Relaxed structures from a DFT study of these cases:
- an N vacancy with added H near the interface of Al2O3 on Al0.25Ga0.75N(0001)
- an N vacancy near the interface of Al2O3 on Al0.25Ga0.75N(0001)

They can include metastable forms and reference structures, such as a clean host or a free molecule. Learned potentials proposed many of the starting structures, and made any amorphous part.

A periodic cell (Al71Ga56H5N74O79, charge +1, net moment 1 μB), relaxed in r2SCAN:
285
Lattice="11.4785 0 0 -0.4415 11.47 0 -0.3357 -0.4538 23.5157" pbc="T T T"
N 3.492 0.883 0.018
N 5.579 3.174 0.039
N 2.531 3.996 0.125
N 10.948 4.793 0.117
N 7.842 5.492 0.066
N 0.801 10.087 0.062
N 0.356 1.68 0.197
N 8.722 2.396 0.15
N 4.714 6.285 0.201
N 6.922 8.59 0.185
N 6.537 0.161 0.316
N 1.735 7.074 0.274
N 10.038 7.841 0.33
N 3.948 9.324 0.254
N 9.113 10.919 0.332
Al 5.176 1.454 0.723
Ga 2.181 2.174 0.72
Ga 10.473 3.003 0.746
Ga 7.349 3.716 0.684
Ga 4.324 4.459 0.763
Ga 1.219 5.248 0.803
Ga 9.568 5.996 0.808
Ga 6.54 6.76 0.777
Al 3.486 7.566 0.837
Ga 0.354 8.345 0.844
Ga 2.565 10.618 0.754
Ga 10.955 11.336 0.801
Al 8.283 0.717 0.878
Ga 8.665 9.09 0.899
Al 5.667 9.833 0.854
N 5.17 1.385 2.674
N 2.151 2.159 2.701
N 10.513 2.961 2.705
N 7.398 3.718 2.689
N 4.315 4.48 2.727
N 6.523 6.79 2.736
N 3.396 7.545 2.726
N 5.663 9.885 2.742
N 2.55 10.657 2.721
N 10.944 11.366 2.747
N 8.239 0.678 2.76
N 1.237 5.292 2.759
N 9.609 6.004 2.765
N 0.391 8.293 2.787
N 8.723 9.085 2.818
Al 6.504 0.175 3.331
Al 3.442 0.922 3.324
Ga 0.363 1.691 3.346
Ga 5.64 3.186 3.311
Ga 2.547 3.966 3.335
Ga 4.753 6.273 3.342
Ga 3.873 9.348 3.324
Ga 8.735 2.468 3.352
Ga 10.947 4.736 3.375
Ga 7.83 5.493 3.353
Al 1.68 7.033 3.365
Ga 10.066 7.797 3.373
Ga 6.952 8.57 3.398
Ga 0.799 10.103 3.376
Ga 9.161 10.886 3.387
N 6.525 0.166 5.238
N 3.406 0.877 5.253
N 0.316 1.711 5.316
N 8.787 2.464 5.32
N 5.65 3.203 5.278
N 2.547 3.961 5.298
N 10.928 4.69 5.342
N 7.812 5.531 5.313
N 4.8 6.297 5.306
N 1.665 7.019 5.267
N 10.03 7.825 5.329
N 3.849 9.361 5.277
N 0.812 10.108 5.324
N 9.172 10.831 5.348
N 6.991 8.551 5.355
Ga 8.287 0.67 5.924
Ga 5.185 1.419 5.871
Ga 2.099 2.179 5.923
Al 10.508 2.945 5.95
Ga 7.421 3.722 5.914
Ga 4.324 4.494 5.881
Ga 1.222 5.24 5.94
Ga 9.607 6.013 5.911
Al 6.534 6.795 5.901
Ga 3.432 7.558 5.895
Ga 0.342 8.308 5.917
Al 8.736 9.076 5.922
Ga 5.635 9.853 5.898
Al 2.546 10.589 5.864
Ga 11.389 -0.092 5.951
N 5.162 1.433 7.844
N 4.279 4.479 7.83
N 6.541 6.801 7.794
N 8.758 9.093 7.825
N 2.557 10.529 7.757
N -0.05 -0.057 7.922
N 8.281 0.696 7.896
N 2.087 2.196 7.942
N 10.514 2.885 7.872
N 7.445 3.685 7.879
N 1.257 5.202 7.923
N 9.621 5.998 7.859
N 3.438 7.592 7.853
N 0.343 8.291 7.871
N 5.585 9.867 7.856
Ga 3.403 0.837 8.338
Ga 5.633 3.228 8.428
Ga 4.77 6.284 8.4
Ga 6.968 8.614 8.431
Al 3.864 9.338 8.434
Ga 6.496 0.181 8.492
Al 8.759 2.437 8.469
Al 2.586 3.959 8.48
Ga 10.91 4.709 8.5
Ga 7.845 5.517 8.46
Ga 1.681 7.035 8.484
Ga 10.054 7.779 8.495
Ga 0.796 10.067 8.499
Ga 9.198 10.878 8.497
Al 0.352 1.676 8.558
H 3.406 0.435 10.027
N 4.79 6.28 10.324
N 3.869 9.372 10.341
N 8.79 2.459 10.364
N 5.614 3.295 10.375
N 2.662 4.031 10.39
N 7.818 5.547 10.415
N 10.054 7.76 10.447
N 6.942 8.719 10.369
N 6.397 0.224 10.468
N 0.362 1.69 10.521
N 10.874 4.698 10.476
N 1.691 7.043 10.464
N 0.835 10.036 10.475
N 9.219 10.899 10.451
Ga 7.435 3.736 10.924
Ga 1.219 5.229 10.886
Al 4.393 4.586 10.995
Ga 6.516 6.881 10.958
Ga 3.501 7.557 10.964
Ga 8.751 9.117 11.002
Al 5.588 9.905 10.994
Ga 8.28 0.685 11.077
Ga 5.217 1.602 11.127
Al 10.476 2.936 11.064
Ga 0.32 8.241 11.137
Al 2.532 10.42 11.093
Ga -0.047 -0.169 11.194
Ga 2.106 2.338 11.187
Ga 9.542 6.013 11.179
H 8.225 0.645 12.608
O 1.16 5.036 12.713
O 6.601 7.366 12.721
O 5.326 9.927 12.727
O 7.336 3.372 12.753
O 4.747 4.776 12.756
O 3.869 7.489 12.769
O 9.079 8.97 12.821
O 2.625 10.848 12.806
O 4.759 2.033 12.901
O 10.406 3.002 12.882
O 9.006 6.116 13.009
O 0.243 7.898 13.042
O -0.224 10.742 12.987
O 1.856 2.512 13.08
Al 8.161 7.66 13.559
Al 5.708 3.428 13.666
Al 0.479 3.65 13.721
Al 5.321 8.317 13.699
Al 8.763 2.87 13.767
Al 3.992 6.052 13.808
Al 0.847 6.405 13.794
Al 4.163 10.782 13.836
Al 3.316 2.203 14.031
Al 10.58 9.201 13.956
Al 1.132 11.184 14.198
O 8.704 1.289 14.612
O -0.35 5.346 14.588
O 2.413 6.182 14.66
O 5.575 0.413 14.832
Al 9.341 5.717 14.803
O 6.973 8.584 14.754
O 3.129 0.656 14.944
O 4.168 3.567 14.86
O 5.109 6.803 14.911
O 4.223 9.333 14.853
O 9.621 7.611 14.982
O 0.449 0.82 15.081
O 6.715 2.929 15.098
O 9.043 3.967 15.067
O 0.766 9.663 15.113
O 9.487 10.208 15.115
Al 10.174 0.462 15.274
O 0.86 3.38 15.44
Al 7.072 1.1 15.454
O 7.526 5.864 15.515
Al 8.014 9.562 15.851
Al 6.52 7.252 16.012
Al 7.511 4.158 16.202
Al 4.55 0.758 16.374
Al -0.116 4.759 16.357
Al 2.359 6.367 16.432
O 7.295 11.034 16.425
Al 0.549 1.951 16.579
Al 4.359 3.879 16.61
Al 4.035 9.044 16.55
O 2.523 8.116 16.729
O 10.306 1.305 16.791
O 9.749 5.704 16.814
Al 0.998 9.129 16.774
O 0.731 6.182 16.86
Al 9.662 7.487 16.915
O 7.997 8.178 16.974
O 6.171 1.358 17.054
O 3.816 2.267 17.113
O 5.939 4.441 17.239
O 5.316 7.962 17.217
O 3.264 5.124 17.295
O 10.811 8.802 17.295
O 3.966 10.671 17.299
O -0.209 3.428 17.575
O 8.495 3.721 17.68
Al 7.176 0.305 17.955
O 1.522 1.334 17.997
Al 9.613 2.402 17.977
O 1.575 9.817 18.361
Al 9.079 5.266 18.572
O 8.492 1.128 18.676
Al 3.257 2.235 18.801
O 9.731 7.13 18.86
Al 5.069 7.59 18.941
Al 10.28 9.223 18.976
Al 1.527 -0.077 19.107
Al 5.89 4.556 19.069
O 5.906 10.714 19.095
O 2.103 3.598 19.209
O 8.682 10.031 19.204
Al 4.09 10.576 19.225
O -0.628 10.934 19.181
Al 2.924 5.227 19.254
O 4.646 5.928 19.306
O 3.746 8.738 19.262
Al 0.279 3.378 19.355
O 1.685 6.569 19.354
O 3.403 0.531 19.47
O 10.568 2.069 19.498
O 4.78 3.194 19.515
O 10.64 4.857 19.507
Al 1.949 8.374 19.525
Al 9.853 0.4 19.577
O 7.529 5.137 19.579
Al -0.179 6.587 19.703
Al 7.111 9.606 19.725
O 6.5 8.012 19.801
O 0.122 8.44 19.951
O 1.584 -0.342 21.022
O 6.709 1.99 21.212
O 0.546 3.538 21.227
O 3.038 5.042 21.176
O 3.985 10.532 21.194
O 9.293 0.526 21.299
O 2.049 8.588 21.346
O 3.403 2.205 21.431
Al 5.22 2.846 21.41
O 5.788 4.673 21.409
O 8.93 3.766 21.472
Al 7.587 5.045 21.515
O 10.82 6.297 21.466
O 7.231 9.675 21.496
Al 3.182 0.378 21.553
O 8.017 6.841 21.606
O 4.822 7.557 21.596
O 10.017 9.197 21.619
Al 0.473 9.518 21.628
Al 10.587 4.471 21.717
Al 8.327 2.036 21.767
Al 2.238 3.556 21.759
Al 4.467 5.811 21.849
Al 6.623 7.99 21.753
Al 3.67 8.921 21.904
Al 9.624 7.461 22.019
Al 8.743 10.393 22.029
H 0.014 1.205 22.69
H 6.23 -0.309 22.805
H 1.361 6.639 22.769

A periodic cell (Al71Ga56H5N74O79), relaxed in r2SCAN:
285
Lattice="11.4785 0 0 -0.4415 11.47 0 -0.3357 -0.4538 23.5157" pbc="T T T"
N 3.492 0.879 0.012
N 5.581 3.17 0.033
N 8.722 2.392 0.146
N 2.531 3.991 0.121
N 10.948 4.79 0.11
N 7.843 5.487 0.061
N 0.8 10.084 0.055
N 0.354 1.677 0.189
N 4.717 6.28 0.189
N 6.924 8.586 0.179
N 3.95 9.321 0.248
N 6.537 0.158 0.308
N 1.735 7.069 0.263
N 10.038 7.837 0.322
N 9.111 10.915 0.324
Al 5.175 1.45 0.72
Ga 2.18 2.17 0.716
Ga 10.472 3 0.744
Ga 7.349 3.711 0.684
Ga 2.564 10.614 0.748
Ga 4.325 4.455 0.758
Ga 1.218 5.244 0.799
Ga 9.569 5.992 0.806
Ga 6.54 6.756 0.773
Al 3.487 7.559 0.826
Ga 0.354 8.34 0.837
Al 5.669 9.829 0.849
Ga 10.952 11.333 0.795
Al 8.282 0.713 0.876
Ga 8.666 9.086 0.896
N 5.167 1.378 2.665
N 2.147 2.153 2.692
N 10.509 2.955 2.7
N 7.395 3.711 2.685
N 4.313 4.473 2.719
N 6.521 6.784 2.729
N 3.393 7.534 2.712
N 5.663 9.88 2.733
N 2.545 10.649 2.711
N 10.937 11.362 2.737
N 8.235 0.672 2.756
N 1.233 5.285 2.751
N 9.605 5.997 2.76
N 0.386 8.284 2.776
N 8.721 9.08 2.813
Al 6.499 0.169 3.332
Al 3.437 0.914 3.318
Ga 0.358 1.684 3.346
Ga 5.636 3.177 3.314
Ga 2.545 3.96 3.332
Ga 4.75 6.265 3.341
Ga 3.872 9.338 3.312
Ga 8.73 2.461 3.357
Ga 10.943 4.729 3.377
Ga 7.826 5.485 3.356
Al 1.677 7.026 3.36
Ga 10.061 7.79 3.374
Ga 6.949 8.565 3.399
Ga 0.789 10.095 3.365
Ga 9.156 10.881 3.391
N 6.515 0.16 5.235
N 3.396 0.865 5.238
N 0.308 1.703 5.308
N 8.781 2.455 5.32
N 5.643 3.19 5.275
N 2.543 3.955 5.288
N 10.921 4.68 5.339
N 7.804 5.52 5.311
N 4.796 6.288 5.298
N 1.657 7.011 5.257
N 10.02 7.815 5.326
N 3.848 9.344 5.253
N 0.793 10.096 5.303
N 9.162 10.826 5.347
N 6.985 8.544 5.35
Al 2.534 10.566 5.832
Ga 8.273 0.663 5.937
Ga 5.17 1.408 5.883
Ga 2.093 2.173 5.921
Ga 7.411 3.71 5.926
Ga 4.321 4.484 5.885
Ga 1.217 5.231 5.941
Ga 9.599 6.002 5.918
Al 6.528 6.788 5.904
Ga 3.425 7.549 5.893
Ga 0.334 8.298 5.918
Al 8.728 9.07 5.928
Ga 5.625 9.848 5.902
Ga 11.382 -0.1 5.957
Al 10.502 2.934 5.958
N 2.536 10.476 7.695
N 5.125 1.419 7.849
N 4.278 4.473 7.824
N 6.537 6.797 7.792
N 3.428 7.577 7.845
N 8.748 9.091 7.826
N -0.056 -0.064 7.922
N 8.261 0.691 7.901
N 2.081 2.194 7.921
N 10.51 2.872 7.877
N 7.434 3.671 7.882
N 1.249 5.193 7.913
N 9.611 5.985 7.86
N 0.329 8.274 7.866
N 5.569 9.861 7.851
Ga 3.358 0.789 8.314
Ga 4.764 6.277 8.402
Ga 6.955 8.614 8.438
Al 3.845 9.327 8.428
Ga 6.465 0.183 8.527
Al 8.753 2.427 8.486
Ga 5.619 3.211 8.462
Al 2.586 3.955 8.485
Ga 10.906 4.698 8.508
Ga 7.833 5.504 8.471
Ga 1.671 7.023 8.491
Ga 10.04 7.77 8.499
Ga 0.79 10.05 8.499
Ga 9.185 10.88 8.51
Al 0.364 1.668 8.574
H 3.106 0.209 9.839
N 4.788 6.304 10.319
N 3.844 9.371 10.336
N 8.805 2.454 10.377
N 5.623 3.31 10.392
N 2.671 4.059 10.379
N 7.81 5.542 10.419
N 10.031 7.752 10.447
N 6.927 8.733 10.372
N 6.328 0.258 10.476
N 0.434 1.685 10.528
N 10.876 4.689 10.48
N 1.677 7.035 10.466
N 0.796 10.003 10.477
N 9.196 10.915 10.459
Ga 7.424 3.715 10.934
Ga 1.229 5.207 10.888
Al 4.407 4.606 10.982
Ga 6.513 6.889 10.956
Ga 3.487 7.562 10.972
Ga 8.739 9.129 10.999
Al 5.56 9.935 10.986
Ga 8.203 0.695 11.079
Ga 4.905 1.64 11.114
Al 10.518 2.912 11.061
Ga 0.301 8.227 11.133
Al 2.499 10.435 11.071
Ga -0.052 -0.158 11.182
Ga 2.322 2.265 11.155
Ga 9.532 6 11.175
H 8.2 0.643 12.613
O 4.773 4.789 12.744
O 1.165 5.034 12.722
O 6.595 7.367 12.724
O 5.306 9.913 12.723
O 7.39 3.42 12.78
O 3.853 7.461 12.779
O 9.075 8.978 12.82
O 2.601 10.834 12.81
O 10.45 2.989 12.886
O 4.837 2.055 13.004
O 9.007 6.128 13.01
O 0.236 7.902 13.045
O -0.231 10.753 12.986
O 1.922 2.512 13.072
Al 8.154 7.669 13.553
Al 5.754 3.456 13.661
Al 0.548 3.604 13.691
Al 5.297 8.308 13.689
Al 8.811 2.883 13.761
Al 3.989 6.018 13.826
Al 0.848 6.407 13.79
Al 4.161 10.791 13.829
Al 10.582 9.217 13.938
Al 3.371 2.241 14.048
Al 1.151 11.194 14.172
O 8.723 1.307 14.617
O -0.35 5.392 14.614
O 2.403 6.186 14.678
Al 9.343 5.73 14.795
O 6.966 8.588 14.756
O 4.201 9.329 14.845
O 5.606 0.367 14.856
O 3.164 0.672 14.946
O 4.162 3.666 14.872
O 5.104 6.802 14.916
O 9.601 7.623 14.99
O 0.467 0.83 15.069
O 6.71 2.939 15.125
O 9.062 3.976 15.077
O 0.779 9.683 15.113
O 9.496 10.213 15.112
Al 10.19 0.466 15.264
Al 7.083 1.109 15.449
O 0.859 3.389 15.431
O 7.527 5.866 15.519
Al 8.02 9.564 15.84
Al 6.516 7.255 16.005
Al 7.524 4.163 16.207
Al -0.123 4.76 16.347
Al 4.566 0.75 16.365
Al 2.348 6.36 16.447
O 7.322 11.042 16.428
Al 4.029 9.04 16.539
Al 0.561 1.955 16.566
Al 4.378 3.903 16.616
O 2.514 8.112 16.743
O 10.325 1.294 16.792
O 9.742 5.715 16.832
Al 1.002 9.144 16.768
O 0.738 6.146 16.924
Al 9.653 7.496 16.911
O 7.993 8.192 16.983
O 6.179 1.355 17.061
O 3.835 2.279 17.1
O 5.312 7.963 17.216
O 5.954 4.458 17.258
O 3.279 5.139 17.319
O 10.819 8.798 17.293
O 3.968 10.665 17.301
O -0.209 3.425 17.569
O 8.505 3.716 17.686
Al 7.191 0.303 17.95
O 1.537 1.338 17.989
Al 9.627 2.398 17.969
O 1.583 9.824 18.361
Al 9.085 5.267 18.57
O 8.503 1.129 18.677
Al 3.26 2.235 18.781
O 9.736 7.145 18.874
Al 5.072 7.59 18.938
Al 10.284 9.214 18.974
Al 1.533 -0.073 19.102
Al 5.897 4.559 19.081
O 5.915 10.712 19.091
O 2.108 3.597 19.206
O 8.69 10.032 19.211
Al 4.097 10.579 19.215
O -0.621 10.931 19.176
Al 0.285 3.38 19.346
Al 2.931 5.227 19.252
O 4.653 5.932 19.329
O 3.753 8.74 19.27
O 1.699 6.573 19.374
O 3.41 0.536 19.466
O 10.582 2.065 19.495
O 4.782 3.195 19.516
O 10.645 4.858 19.508
Al 1.957 8.378 19.522
Al 9.863 0.399 19.573
O 7.54 5.138 19.586
Al -0.168 6.588 19.694
Al 7.117 9.601 19.716
O 6.505 8.008 19.797
O 0.133 8.444 19.951
O 1.587 -0.338 21.017
O 6.712 1.986 21.209
O 0.551 3.536 21.222
O 3.043 5.035 21.176
O 3.992 10.537 21.191
O 9.3 0.525 21.297
O 2.055 8.595 21.344
O 3.407 2.203 21.433
Al 5.222 2.842 21.406
O 5.796 4.668 21.403
Al 3.187 0.378 21.547
O 8.934 3.761 21.469
Al 7.594 5.043 21.515
O 10.827 6.297 21.462
O 7.232 9.673 21.489
O 8.02 6.84 21.605
O 4.828 7.559 21.595
O 10.019 9.195 21.614
Al 0.477 9.518 21.62
Al 10.591 4.47 21.708
Al 6.626 7.989 21.748
Al 8.33 2.033 21.764
Al 2.241 3.552 21.756
Al 4.473 5.81 21.835
Al 3.677 8.924 21.897
Al 9.628 7.459 22.011
Al 8.743 10.39 22.022
H 0.012 1.203 22.682
H 6.231 -0.311 22.797
H 1.359 6.631 22.758

A periodic cell (Al71Ga56H5N74O79, charge +2), relaxed in r2SCAN:
285
Lattice="11.4785 0 0 -0.4415 11.47 0 -0.3357 -0.4538 23.5157" pbc="T T T"
N 3.486 0.889 0.025
N 5.574 3.179 0.048
N 2.526 4.002 0.13
N 10.943 4.796 0.119
N 7.837 5.497 0.068
N 0.798 10.094 0.069
N 0.352 1.686 0.204
N 8.717 2.401 0.153
N 4.707 6.292 0.207
N 6.916 8.596 0.191
N 6.531 0.167 0.324
N 1.728 7.083 0.28
N 10.034 7.846 0.333
N 3.941 9.331 0.261
N 9.11 10.925 0.338
Al 5.17 1.461 0.726
Ga 2.177 2.182 0.722
Ga 10.468 3.008 0.745
Ga 7.346 3.722 0.681
Ga 4.32 4.467 0.763
Ga 1.213 5.257 0.8
Ga 9.563 6.002 0.806
Ga 6.536 6.766 0.776
Al 3.48 7.575 0.841
Ga 0.348 8.354 0.848
Ga 2.56 10.626 0.759
Ga 10.952 11.342 0.804
Al 8.279 0.723 0.88
Ga 8.661 9.095 0.899
Al 5.66 9.839 0.857
N 5.162 1.396 2.684
N 2.144 2.174 2.712
N 10.506 2.972 2.707
N 7.395 3.73 2.689
N 4.309 4.497 2.732
N 6.518 6.803 2.738
N 3.389 7.564 2.733
N 2.543 10.674 2.734
N 8.233 0.688 2.764
N 1.229 5.309 2.761
N 9.604 6.016 2.766
N 0.384 8.311 2.795
N 8.717 9.095 2.821
N 5.652 9.896 2.75
N 10.94 11.376 2.755
Al 6.498 0.185 3.329
Al 3.434 0.937 3.328
Ga 0.351 1.702 3.34
Ga 8.728 2.479 3.348
Ga 5.637 3.202 3.3
Ga 2.54 3.987 3.325
Ga 7.825 5.506 3.348
Ga 4.747 6.293 3.337
Ga 3.863 9.366 3.333
Ga 10.939 4.749 3.37
Al 1.673 7.051 3.364
Ga 10.059 7.809 3.371
Ga 6.945 8.583 3.395
Ga 0.795 10.117 3.384
Ga 9.154 10.895 3.384
N 6.518 0.181 5.242
N 3.396 0.904 5.282
N 0.3 1.725 5.317
N 8.779 2.478 5.322
N 5.648 3.226 5.272
N 2.54 3.994 5.297
N 10.918 4.705 5.341
N 7.806 5.549 5.312
N 4.793 6.329 5.304
N 1.657 7.046 5.269
N 10.025 7.84 5.333
N 3.832 9.391 5.3
N 0.811 10.129 5.345
N 9.164 10.844 5.35
N 6.981 8.572 5.356
Ga 5.193 1.447 5.85
Ga 8.282 0.685 5.917
Ga 2.071 2.22 5.888
Al 10.496 2.962 5.948
Ga 7.42 3.742 5.906
Ga 4.327 4.524 5.854
Ga 1.205 5.271 5.924
Ga 9.599 6.028 5.907
Al 6.531 6.815 5.893
Ga 3.421 7.583 5.898
Ga 0.332 8.327 5.921
Al 8.727 9.089 5.918
Ga 5.627 9.869 5.9
Al 2.535 10.617 5.886
Ga 11.376 -0.08 5.95
N 5.166 1.47 7.848
N 4.289 4.519 7.801
N 6.542 6.822 7.788
N 8.745 9.1 7.823
N 2.548 10.612 7.835
N -0.068 -0.049 7.924
N 8.269 0.708 7.893
N 2.049 2.26 7.946
N 10.503 2.897 7.877
N 7.443 3.703 7.876
N 1.24 5.242 7.91
N 9.617 6.008 7.86
N 3.423 7.635 7.865
N 0.336 8.319 7.882
N 5.569 9.887 7.864
Ga 3.387 0.952 8.214
Ga 5.634 3.269 8.418
Al 2.588 4.029 8.405
Ga 4.77 6.325 8.382
Ga 6.956 8.63 8.43
Ga 6.491 0.193 8.486
Al 8.748 2.447 8.465
Ga 10.904 4.72 8.499
Ga 7.841 5.532 8.456
Ga 1.668 7.062 8.49
Ga 10.042 7.788 8.493
Al 3.852 9.378 8.459
Ga 0.77 10.088 8.524
Ga 9.176 10.88 8.488
Al 0.321 1.678 8.558
N 2.748 4.211 10.31
N 4.811 6.336 10.308
N 8.78 2.451 10.359
N 5.601 3.298 10.368
N 7.806 5.541 10.414
N 10.029 7.74 10.446
N 6.913 8.731 10.37
N 3.831 9.414 10.366
N 9.155 10.861 10.442
N 6.383 0.222 10.46
N 0.284 1.603 10.523
N 10.878 4.677 10.482
N 1.684 7.037 10.474
N 0.793 10.006 10.502
H 2.659 3.285 10.723
Ga 7.436 3.728 10.924
Ga 1.203 5.226 10.905
Al 4.48 4.662 10.992
Ga 6.529 6.903 10.959
Ga 3.494 7.562 10.97
Ga 8.714 9.084 11.014
Al 5.568 9.915 11.016
Ga 8.262 0.683 11.077
Ga 5.232 1.594 11.112
Al 10.47 2.911 11.067
Ga 9.529 5.994 11.188
Ga 0.285 8.194 11.157
Al 2.465 10.316 11.213
Ga 10.875 11.2 11.218
Ga 2.049 1.515 11.277
H 8.216 0.627 12.607
O 7.32 3.327 12.741
O 1.214 4.95 12.72
O 6.6 7.368 12.723
O 5.296 9.937 12.745
O 4.774 4.777 12.754
O 3.876 7.49 12.769
O 9.074 8.937 12.824
O 4.718 2.012 12.86
O 10.4 2.953 12.878
O 2.56 10.732 12.912
O 1.861 2.337 12.995
O 8.994 6.087 13.01
O 0.239 7.83 13.043
O -0.252 10.695 13.003
Al 8.156 7.632 13.578
Al 5.694 3.394 13.661
Al 0.485 3.567 13.687
Al 5.328 8.316 13.72
Al 8.747 2.837 13.769
Al 4.008 6.05 13.806
Al 0.861 6.339 13.799
Al 4.144 10.765 13.895
Al 3.3 2.16 14.04
Al 10.562 9.136 13.995
Al 1.112 11.116 14.237
O 8.696 1.257 14.611
O -0.352 5.282 14.559
O 2.433 6.158 14.647
O 5.567 0.421 14.84
O 4.155 3.531 14.841
Al 9.347 5.686 14.807
O 6.972 8.57 14.762
O 5.116 6.79 14.915
O 4.243 9.314 14.888
O 3.133 0.616 14.959
O 9.635 7.587 14.975
O 0.445 0.773 15.09
O 6.707 2.912 15.089
O 9.031 3.939 15.059
O 0.736 9.595 15.122
O 9.473 10.179 15.129
Al 10.164 0.431 15.283
O 0.908 3.325 15.396
Al 7.071 1.084 15.467
O 7.531 5.852 15.505
Al 8.001 9.546 15.871
Al 6.523 7.233 16.026
Al 7.506 4.144 16.195
Al -0.096 4.739 16.333
Al 4.556 0.751 16.398
Al 2.377 6.359 16.42
O 7.282 11.021 16.438
Al 0.558 1.925 16.576
Al 4.353 3.865 16.599
Al 4.043 9.034 16.587
O 2.534 8.101 16.736
O 10.304 1.3 16.782
O 9.763 5.681 16.792
O 0.735 6.188 16.793
Al 0.992 9.081 16.788
Al 9.665 7.462 16.923
O 7.998 8.149 16.973
O 6.176 1.357 17.064
O 3.814 2.259 17.114
O 5.934 4.431 17.224
O 5.324 7.944 17.231
O 3.26 5.108 17.285
O 10.801 8.784 17.304
O 3.973 10.666 17.318
O -0.182 3.417 17.547
O 8.496 3.712 17.672
Al 7.175 0.301 17.971
O 1.527 1.316 17.991
Al 9.614 2.394 17.969
O 1.568 9.798 18.361
Al 9.08 5.251 18.568
O 8.497 1.124 18.677
Al 3.262 2.229 18.808
O 9.724 7.096 18.849
Al 5.07 7.581 18.957
Al 10.281 9.227 18.978
Al 1.531 -0.089 19.105
Al 5.887 4.547 19.059
O 5.907 10.712 19.112
O 2.107 3.59 19.208
O 8.681 10.025 19.203
Al 4.094 10.571 19.246
O -0.627 10.932 19.182
Al 0.285 3.373 19.347
Al 2.922 5.22 19.254
O 4.642 5.917 19.301
O 1.674 6.558 19.335
O 3.744 8.732 19.265
O 3.402 0.525 19.476
O 10.575 2.067 19.482
O 4.783 3.187 19.514
O 10.646 4.842 19.492
Al 1.944 8.362 19.53
Al 9.858 0.401 19.58
O 7.524 5.126 19.574
Al -0.189 6.575 19.704
Al 7.114 9.603 19.735
O 6.501 8.01 19.812
O 0.111 8.426 19.952
O 1.583 -0.35 21.023
O 6.703 1.984 21.219
O 0.544 3.532 21.225
O 3.033 5.043 21.176
O 3.98 10.528 21.204
O 9.297 0.529 21.301
O 2.041 8.578 21.349
O 3.4 2.206 21.433
Al 5.217 2.846 21.41
O 5.783 4.671 21.415
O 8.925 3.764 21.471
Al 7.582 5.045 21.511
O 10.808 6.286 21.462
O 7.234 9.675 21.505
Al 3.177 0.378 21.557
O 8.012 6.84 21.609
O 4.817 7.556 21.598
O 10.018 9.197 21.625
Al 0.468 9.516 21.633
Al 10.583 4.462 21.718
Al 8.323 2.035 21.768
Al 2.234 3.556 21.761
Al 6.62 7.991 21.759
Al 4.462 5.81 21.853
Al 3.663 8.917 21.909
Al 9.62 7.46 22.02
Al 8.745 10.396 22.034
H 0.012 1.209 22.698
H 6.223 -0.302 22.813
H 1.357 6.651 22.775
